DFT results

| compound | symmetry | case | functional | remark | result | measured |
|---|---|---|---|---|---|---|
| ordered Mg0.5Zn0.5S(11-20) slab | R3m | 3.9-Å-thick slab | optB88-vdW | doubtful: it includes the strain energy of another functional's geometry | surface energy γ 0.62 J m-2 | - |
| PdAg2(100) slab | C2/m | 9.2-Å-thick slab | PBEsol | - | E_vac − EF 4.81 eV | - |
| CoIr3Si4 | Pm | - | PBE+rVV10L | - | E_f -0.65 eV atom⁻¹ | - |
| HfTi2N3 | P-3m1 | neutral Hf vacancy, 24-atom cell | PBEsol | - | average outward displacement of the defect's nearest neighbors 0.061 Å; maximum change in position of a host atom 0.095 Å | - |
| TaNbCN | R3m | (11-20) surface, 7.9 Å film | optB88-vdW | - | E_vac − EF 4.26 eV | - |
| ordered Ta0.5Nb0.5P2 | Cm | - | HSE06 | doubtful: the step to a band edge, which was taken from another method's bands, may not hold here | calculated electronic band gap 0.00 eV | - |
| ordered PdGe0.5Si0.5 | Pmc21 | - | PET-OMat-S (machine-learned potential) | - | G_VRH 45.18 GPa; Young's modulus (Voigt–Reuss–Hill average) 121.7 GPa | - |
| Hf2SnGeO8 | Pm | - | PBEsol | doubtful | reciprocal of the direction-averaged inverse hole effective mass 3.557 mₑ | - |
| Ga2Al2P3As | Cm | - | MACE-MPA-0 (machine-learned potential) | - | V/N 21.5 A^3/atom | - |
| In2GaP2As(100) slab | Imm2 | 4.2-Å-thick slab | LDA | - | E_vac − E_VBM 5.48 eV | - |
| Si6CGe5 | Pmm2 | indium-on-silicon substitution (site 2 of 4), site fraction 1/12 | PBE | doubtful | substitution energy -0.23 eV | - |
| rutile TiO2 | P42/mnm | (101) surface, 9.9 Å film | SevenNet-0+D3(BJ) (machine-learned potential) | - | surface energy γ 1.21 J m-2 | TiO2 (rutile, P42/mnm): mean surface energy 2.2 J/m² (calorimetry) |
| elemental silicon | P-1 | substitutional phosphorus (site 2 of 4), site fraction 1/32 | PBEsol | - | calculated gap between the highest occupied and lowest unoccupied levels 0.000 eV | - |
| SnGe5 | Imm2 | - | PET-OMAD-S (machine-learned potential) | - | V/N 24.6 A^3/atom | - |
| lithium iodide(110) slab | Fm-3m | 4.2-Å-thick slab | LAK | doubtful: it includes the strain energy of another functional's geometry | surface energy γ 0.14 J m-2 | - |
| CuPt-ordered In0.5Ga0.5Sb(11-20) slab | - | 4.4-Å-thick slab | PBE | doubtful: it includes the strain energy of another functional's geometry | surface energy γ 0.29 J m-2 | - |
| Mg2ZnO3 | P2/m | neutral magnesium monovacancy (site 1 of 3), 24 atoms/cell | mBJ | - | total spin moment per cell 2 Bohr magnetons; largest atomic spin magnetic moment 0.307 Bohr magnetons | - |
| moganite (silicon(IV) oxide) | - | (001) surface, 13.7-Å-thick slab | BKS (force field) | doubtful | surface energy γ 3.08 J m-2 | SiO2 (amorphous): mean surface energy 0.26 J/m² (siloxane (Si-O-Si) surface) |
| MoCoSi(110) slab | F-43m | 3.9-Å-thick slab | RPBE | - | E_vac − EF 4.29 eV | - |
| ordered Ga0.5Al0.5P | P-4m2 | - | LDA | - | unit cell dimension a 3.833 Å; c-axis length 10.84 Å; crystallographic density Dx 3.309 g cm⁻³; mean distance to the closest neighbouring atom 2.346 Å; average distance from P to its 4 nearest neighbors 2.347 Å | - |
| In3Ga2P4As(11-20) slab | R3m | 6.2-Å-thick slab | PBEsol | - | calculated electronic band gap 0.58 eV | - |
| Mg3SiO5 | P4/nmm | - | PBE | - | crystallographic density Dx 3.115 g cm⁻³; mean distance to the closest neighbouring atom 1.813 Å; unit cell dimension a 6.462 Å; c-axis length 4.622 Å; average distance from Mg to its 5 nearest neighbors 2.116 Å | - |
| zinc blende zirconium(IV) carbide | - | neutral zirconium monovacancy, 32 atoms/cell | r2SCAN | doubtful: the moment doesn't fit the electron count, so bands are partly filled on this k-mesh | total spin moment per cell 2.888 Bohr magnetons; largest atomic spin magnetic moment 0.254 Bohr magnetons | - |
| HfTiGe2Si2(110) slab | F222 | 4.3-Å-thick slab | PBEsol | - | surface energy γ 1.49 J m-2 | - |